{"compound": "tetragonal Zn₄KAs₂P", "space_group": "P4/mmm", "method": "HSE06", "assured complexity factor of the holes in HSE06": 2.9, "assured density-of-states mass of the holes in HSE06 [mₑ]": 1.46, "complexity factor of the electrons in HSE06": 4.3, "electron mass in HSE06, in the lightest direction [mₑ]": 0.17, "least vertical distance from the electrons' band to the next, near its edge, in HSE06 [eV]": 1.01, "assured complexity factor of the electrons in HSE06": 4.3}